SiGe3S4 (space group Cm) by LDA -> electronic DOS in a window of about ±0.4 eV centered on the Fermi energy 0.061 states/eV per atom, highest Gamma-point phonon wavenumber of the calculated cell 525.4 cm⁻¹, mixing energy relative to SiS and GeS in the Cmc21 structure 2.046 meV atom⁻¹
Co<sub>3</sub>Pt<sub>6</sub>NiPd<sub>2</sub> (space group P-1) by LDA -> electronic DOS in a window of about ±0.4 eV centered on the Fermi energy 1.331 states/eV per atom, near-E<sub>F</sub> spin polarization -51.54 %, maximum spin magnetic moment on a single atom 1.915 Bohr magnetons
ZrMn<sub>2</sub>B<sub>4</sub> (space group Imm2) by r²SCAN -> electronic DOS in a window of about ±0.4 eV centered on the Fermi energy 0.335 states/eV per atom, near-E<sub>F</sub> spin polarization 13.92 %, highest Gamma-point phonon wavenumber of the calculated cell 960.1 cm⁻¹, maximum spin magnetic moment on a single atom 2.721 Bohr magnetons, mixing energy relative to Zr<sub>3</sub>B<sub>4</sub> and Mn<sub>3</sub>B<sub>4</sub> in the Immm structure 140.0 meV atom⁻¹
Al<sub>8</sub>CuIr<sub>3</sub> (space group P422) by LDA -> electronic DOS in a window of about ±0.4 eV centered on the Fermi energy 0.427 states/eV per atom, Hill shear modulus 44.37 GPa, E<sub>VRH</sub> 119.7 GPa, highest Gamma-point phonon wavenumber of the calculated cell 388.9 cm⁻¹, Poisson's ratio (Voigt–Reuss–Hill average) 0.349
B19 TiNi (space group Pmma) by GGA-PBEsol (remark: doubtful: it relaxed to a cell whose proportions differ from the given one's by over 8%) -> electronic DOS in a window of about ±0.4 eV centered on the Fermi energy 1.077 states/eV per atom, orientationally averaged unscreened plasma frequency 4.606 eV, orientation-averaged ρλ product 7.491 10⁻¹⁶ Ω m²
Ba<sub>2</sub>Sr<sub>3</sub>LaCa<sub>6</sub> (space group I4mm) by GGA-PBEsol -> electronic DOS in a window of about ±0.4 eV centered on the Fermi energy 1.482 states/eV per atom, Hill shear modulus 7.68 GPa, E<sub>VRH</sub> 19.72 GPa, highest Gamma-point phonon wavenumber of the calculated cell 144.1 cm⁻¹, Poisson's ratio (Voigt–Reuss–Hill average) 0.283, longitudinal sound velocity v<sub>l</sub> (polycrystalline) 3.011 km/s
CaNiIn2 (space group Cmcm) by HSE03 -> electronic DOS in a window of about ±0.4 eV centered on the Fermi energy 0.373 states/eV per atom
WMo<sub>2</sub>O<sub>8</sub> (space group P-3m1) by BEEF-vdW -> electronic DOS in a window of about ±0.4 eV centered on the Fermi energy 0.282 states/eV per atom
CsRbPdCuCl6 (space group I-4m2) by GGA-PBEsol -> electronic DOS in a window of about ±0.4 eV centered on the Fermi energy 0.210 states/eV per atom, highest Gamma-point phonon wavenumber of the calculated cell 276.4 cm⁻¹
La<sub>2</sub>Zn<sub>2</sub>AsP (space group C2/m) by vdW-DF3-opt2 -> electronic DOS in a window of about ±0.4 eV centered on the Fermi energy 0.372 states/eV per atom
Co<sub>3</sub>Ir (space group P-6m2) by HSE (remark: doubtful: the cells may be in different spin or electronic states, so their differences needn't come from the stated change) -> electronic DOS in a window of about ±0.4 eV centered on the Fermi energy 0.401 states/eV per atom, near-E<sub>F</sub> spin polarization -21.85 %, maximum spin magnetic moment on a single atom 2.299 Bohr magnetons
ordered YSi<sub>0.5</sub>Ge<sub>1.5</sub> (space group C222<sub>1</sub>) by BEEF-vdW -> electronic DOS in a window of about ±0.4 eV centered on the Fermi energy 0.376 states/eV per atom, mixing energy relative to YSi<sub>2</sub> and YGe<sub>2</sub> in the I41/amd structure 19.86 meV atom⁻¹
Ca2Zn4B4ON (space group Cmmm), on the lattice of Ca2Co4B4ON by optB88-vdW -> electronic DOS in a window of about ±0.4 eV centered on the Fermi energy 0.216 states/eV per atom
ordered Hf<sub>0.75</sub>Zr<sub>0.25</sub>H<sub>2</sub> (space group I4/mmm) by OFR2 -> electronic DOS in a window of about ±0.4 eV centered on the Fermi energy 0.195 states/eV per atom, mixing energy relative to ZrH<sub>2</sub> and HfH<sub>2</sub> in the I4/mmm structure -1.315 meV atom⁻¹
Ni<sub>3</sub>InSn<sub>2</sub> (space group Cmmm) by optB88-vdW -> electronic DOS in a window of about ±0.4 eV centered on the Fermi energy 0.427 states/eV per atom
NbCo3Al2 (space group P4/mmm) by r2SCAN+rVV10 -> electronic DOS in a window of about ±0.4 eV centered on the Fermi energy 0.504 states/eV per atom
Nb<sub>2</sub>RuZn (space group P4/mmm) by OFR2 -> electronic DOS in a window of about ±0.4 eV centered on the Fermi energy 0.767 states/eV per atom
Sc6As2PSe3 (space group C2/m) by LDA -> electronic DOS in a window of about ±0.4 eV centered on the Fermi energy 0.387 states/eV per atom, mixing energy relative to Sc<sub>2</sub>AsSe and Sc<sub>2</sub>PSe in the P4/mmm structure -1.175 meV atom⁻¹
A15 Mo<sub>3</sub>Ga by TM -> electronic DOS in a window of about ±0.4 eV centered on the Fermi energy 0.435 states/eV per atom
In<sub>3</sub>N<sub>2</sub>P (space group P3m1) by r2SCAN+D4 -> electronic DOS in a window of about ±0.4 eV centered on the Fermi energy 0.063 states/eV per atom
Pd2In (space group P-1) by r²SCAN -> electronic DOS in a window of about ±0.4 eV centered on the Fermi energy 0.309 states/eV per atom
Ti<sub>2</sub>WNi (space group Immm) by r²SCAN -> electronic DOS in a window of about ±0.4 eV centered on the Fermi energy 0.612 states/eV per atom
LaGd2Pb9 (space group P-3m1) by GGA-PBEsol -> electronic DOS in a window of about ±0.4 eV centered on the Fermi energy 1.042 states/eV per atom, near-E<sub>F</sub> spin polarization -43.80 %, highest Gamma-point phonon wavenumber of the calculated cell 122.2 cm⁻¹, maximum spin magnetic moment on a single atom 6.912 Bohr magnetons, mixing energy relative to GdPb<sub>3</sub> and LaPb<sub>3</sub> in the Pm-3m structure 0.165 meV atom⁻¹
AuAg (space group Pmma) by r2SCAN+rVV10 -> electronic DOS in a window of about ±0.4 eV centered on the Fermi energy 0.273 states/eV per atom